Simulation summary

Task: estimate the strained cells' levels (r2SCAN, without spin-orbit coupling) result for chalcopyrite BeSiN2 (space group I-42d) (temperature: 300, bands: hse06, carriers: holes, doping: 19).
Answer: holes' deformation potential 2.1 eV

Q: What does r2SCAN give for the (001) C3 Pr4 Si8 W8 surface (space group P4/mmm, tetragonal) (alternative slab cut)?
A: The surface energy is 1.66 J/m².

Task: estimate the r2SCAN+rVV10 result for Cd1 Cs1 Rb1 Se4 Si1 (space group C2/c, monoclinic).
Answer: bulk modulus 25 GPa

Task: estimate the phonons alone in r2SCAN, at 300 K result for O8 Sc7 (space group Fm-3m, cubic).
Answer: mean free path of electrons at 300 K in r2SCAN 4.4 nm